First-principles data

the gas-phase dissociative electron attachment e⁻ + P(O)H2 → P(O)H⁻ + H / PBE0-D3(BJ)//ωB97X-D3(BJ) (remark: not checked against measurements) / thermochemical threshold energy at 0 K 1.00 eV
dissociative electron attachment to gas-phase MoOClBr yielding MoClBr⁻ + O / ωB97M-V//ωB97X-D3(BJ) (remark: not checked against measurements) / thermochemical threshold energy at 0 K 4.04 eV